First-principles data

- hydroxylated monoclinic HfO2(-111), with 2.3 terminal OH, 2.3 bridging OH and 2.3 H2O per nm², reaction O-H* + Hf(NMe2)4 → O-Hf(NMe2)3* + HNMe2 (first ligand exchange), 1.31 nm² cell: r2SCAN+rVV10 length of the newly formed Hf–O bond in the product 2.01 angstrom